DFT results

Formula & Space group & Case & Method & Remark & Isotropic ¹³⁹La hyperfine coupling a [MHz] & Axial ¹³⁹La hyperfine coupling b (A∥ = a + 2b) [MHz] \\
\hline
hexagonal La2O3 & P-3m1 & N on O's site next to Y on La's site, charge 0, spin 1/2, on the O site with 6 La at a mean 2.73 Å, about Cs symmetry, nucleus: La with 6 O at 2.35 to 2.73 Å and 1 N at 2.87 Å, 2.87 Å from the atom with the most spin & r2SCAN on HSE06 geometries & the isotropic part lacks core polarization & -15.3 & 2.77 \\